Calculated properties

| Compound | Symmetry | System | Theory | Remark | Formation energy [eV] |
|---|---|---|---|---|---|
| Mg3Y3Ag2Zn | P31m | neutral Zn-on-Ag antisite, 27-atom cell, from the pure elements | optPBE-vdW | doubtful: it includes the strain energy of another functional's geometry | 0.0 |
| Hf9In2Al | P4/mmm, tetragonal | neutral Al on the In site, vs. pure elements, 24 atoms/cell | optB88-vdW | doubtful: it includes the strain energy of another functional's geometry | -0.4 |